Crystal, Space group, Case, Functional, Energy of substitution [eV]
Hg2CuBSe4, I-4, "gallium at the boron position, 1 in 5", r²SCAN+D4, -1.39